{"compound": "CaLaAuZn", "space_group": "F-43m", "system": "Ag substituting for Au, 1 in 8", "method": "r²SCAN", "cell length a [Å]": 7.402, "average distance from the dopant site to its 8 nearest neighbors [Å]": 3.240, "atomic volume change ΔΩ/Ω0 [%]": 0.362}
{"compound": "K2NaInAs2", "space_group": "C2/c", "system": "arsenic-site germanium, 1/8 substitution", "method": "AM05", "remark": "doubtful: it includes the strain energy of another functional's geometry", "substitution energy E_sub [eV]": 1.6}
{"compound": "LaPdAuSn2", "space_group": "P-1", "system": "neutral lanthanum on the palladium site, supercell of 30 atoms", "method": "r²SCAN", "average displacement of first-nearest-neighbor atoms away from the defect site [Å]": 0.194, "displacement d_max of the most displaced host atom [Å]": 0.927}
{"compound": "Ta4VMo", "system": "slab model of the (110) surface, ~9 Å thick", "method": "GGA-PBEsol", "work function φ [eV]": 4.8}
{"compound": "Rb2LiCoCl6", "space_group": "P-3m1", "system": "(11-20) facet, t_film = 10.3 Å", "method": "vdW-DF3-opt2", "ionisation energy [eV]": 6.0}
{"compound": "Li9BiSb2", "space_group": "Immm", "system": "(001) facet, t_film = 13.9 Å", "method": "GW (G0W0@r²SCAN)", "calculated band gap [eV]": 1.7}
{"compound": "ZrPdSn", "space_group": "Pnma", "system": "(001) surface, 11.8 Å film", "method": "HSE", "calculated band gap [eV]": 0.0}
{"compound": "CsPbBiCl6", "space_group": "P312", "system": "(11-20) facet, t_film = 14.6 Å", "method": "GGA-PBEsol", "E_vac − E_CBM [eV]": 3.5}
{"compound": "VGe3O8", "space_group": "Immm", "method": "HSE", "strong optical absorption onset E_onset at 10 μm⁻¹ [eV]": 4.886, "R at 589 nm [%]": 12.45, "real part of the complex refractive index at 589 nm": 2.090, "extinction coefficient k at 589 nm": 0.000, "real part of the complex refractive index at 193 nm": 1.999, "extinction coefficient k at 193 nm": 0.718}
{"compound": "Cu3Al", "space_group": "Immm", "method": "GGA-PBEsol", "cell length a [Å]": 4.077, "lattice constant b [Å]": 4.079, "cell length c [Å]": 5.768, "density ρ [g/cm^3]": 7.535, "mean NN distance [Å]": 2.497, "average distance from Al to its 8 nearest neighbors [Å]": 2.497}
{"compound": "In6GaP5As2", "space_group": "Cm", "system": "neutral arsenic on the phosphorus site (site 4 of 5), relative to the pure elements, supercell of 42 atoms", "method": "r²SCAN", "formation enthalpy [eV]": 0.1}
{"compound": "PdAg3", "system": "(100) film, about 12 Å thick ({0001} on the underlying hexagonal axes)", "method": "GGA-PBEsol", "work function φ [eV]": 4.7}
{"compound": "BaMgAuSi2", "space_group": "F222", "method": "OFR2", "electronic density of states near the Fermi level (within about 0.4 eV) [states/eV per atom]": 0.293}
{"compound": "Ti2NbCo6Al3", "space_group": "Pmm2", "method": "r²SCAN", "electronic density of states near the Fermi level (within about 0.4 eV) [states/eV per atom]": 0.696}
{"compound": "Ti2N (dititanium nitride)", "space_group": "P-31m", "system": "(10-11) facet, t_film = 9.7 Å", "method": "PBEsol+DMFT", "maximum long-time d-shell magnetic moment in the paramagnetic phase [μ_B]": 0.336, "instantaneous d-shell moment (maximum over sites) [μ_B]": 1.597, "quasiparticle mass renormalization": 1.264}
{"compound": "SrAu6Si", "space_group": "R-3m", "system": "(10-10) surface, 9.7 Å film", "method": "r²SCAN+rVV10", "remark": "doubtful", "electronic density of states near the Fermi level (within about 0.2 eV) [states/eV per atom]": 0.328}
{"compound": "wolframite-type nickel molybdate", "system": "nickel-site hafnium, 1/4 substitution", "method": "r²SCAN", "remark": "not the ground state", "cell length a [Å]": 4.670, "lattice constant b [Å]": 5.653, "cell length c [Å]": 4.935, "average distance from the dopant site to its 6 nearest neighbors [Å]": 2.073, "atomic volume change ΔΩ/Ω0 [%]": 3.521}
{"compound": "Heusler TiPd2Al", "space_group": "Fm-3m", "system": "Hf substituting for Ti, 1 in 8", "method": "r²SCAN", "substitution energy E_sub [eV]": -0.2}
{"compound": "Mg8SiGe3", "space_group": "Pm-3m", "system": "Sb substituting for Ge, 1 in 6", "method": "r²SCAN", "cell length a [Å]": 6.395, "average distance from the dopant site to its 8 nearest neighbors [Å]": 2.912, "atomic volume change ΔΩ/Ω0 [%]": 2.290}
{"compound": "ordered YAs0.2Sb0.8", "space_group": "I4/mmm", "system": "(001) facet, t_film = 15.1 Å", "method": "r²SCAN", "specific surface energy [J/m2]": 0.6}
{"compound": "Sr2NiCu", "space_group": "R3m", "system": "(11-20) surface, 6.2 Å film", "method": "r²SCAN+rVV10", "specific surface energy [J/m2]": 0.8}
{"compound": "Ba3ScBi2O9", "space_group": "P-3m1", "system": "neutral Sc-on-Ba antisite (site 2 of 2), 30-atom cell, from the pure elements", "method": "optB88-vdW", "remark": "doubtful: it includes the strain energy of another functional's geometry", "formation enthalpy [eV]": 1.0}
{"compound": "FeGe2", "space_group": "I4/mcm", "method": "r²SCAN", "net magnetization [Bohr magnetons per atom]": 0.6}
{"compound": "LaIrGeN", "system": "slab model of the (100) surface, ~10 Å thick, indexed on the ordered crystal's axes, outermost Ir replaced by Co", "method": "GGA-PBEsol", "work function φ [eV]": 3.1}
{"compound": "Fr2WF6", "space_group": "Fm-3m", "method": "r²SCAN", "remark": "doubtful: the average over energy may be far from the value at the Fermi level itself, and can even change the other way", "electronic density of states near the Fermi level (within about 0.4 eV) [states/eV per atom]": 0.935}
{"compound": "ordered In1.5Al0.5O3", "space_group": "P-6m2", "system": "oxygen-site nitrogen (next to 4 In), 1/18 substitution", "method": "r²SCAN", "net spin magnetic moment per cell [μ_B]": 1, "maximum spin magnetic moment on a single atom [μ_B]": 0.653}
{"compound": "Ir8Al7Co", "space_group": "I4/mmm", "system": "two dopants in close proximity", "method": "GGA-PBEsol", "electronic density of states near the Fermi level (within about 0.4 eV) [states/eV per atom]": 0.412, "spin polarisation near the Fermi level [%]": -49.64, "net spin magnetic moment per cell [μ_B]": 4.91, "maximum spin magnetic moment on a single atom [μ_B]": 1.786}
{"compound": "WNi6Ga", "space_group": "P4/mmm", "system": "gallium-site indium, 1/4 substitution", "method": "MS1", "electronic density of states near the Fermi level (within about 0.4 eV) [states/eV per atom]": 0.748}
{"compound": "Zr3FeCo2Ga3", "space_group": "P-62m", "method": "MN15-L", "net magnetization [Bohr magnetons per atom]": 0.3}
{"compound": "CaYPd6", "space_group": "P4/mmm", "method": "mBEEF", "electronic density of states near the Fermi level (within about 0.4 eV) [states/eV per atom]": 0.722}
{"compound": "Hf2Zr2NbS10", "space_group": "P3m1", "system": "neutral hafnium vacancy (site 1 of 2), relative to the pure elements, supercell of 45 atoms", "method": "PET-OMAD-S (machine-learned potential)", "remark": "doubtful: it includes the strain energy of another functional's geometry", "formation enthalpy [eV]": 7.0}
{"compound": "wurtzite-stannite copper zinc silicon sulfide", "system": "zinc-site palladium, 1/4 substitution", "method": "r²SCAN", "cell length a [Å]": 7.364, "lattice constant b [Å]": 6.330, "cell length c [Å]": 6.156, "average distance from the dopant site to its 4 nearest neighbors [Å]": 2.422, "atomic volume change ΔΩ/Ω0 [%]": 0.103}